WC predicts that CsCl-type lead(II) selenide has a density of electronic states g(E) within roughly 0.2 eV on either side of the Fermi level of 0.491 states/eV per atom and an average electron speed at the Fermi level of 5.311 10⁵ m/s.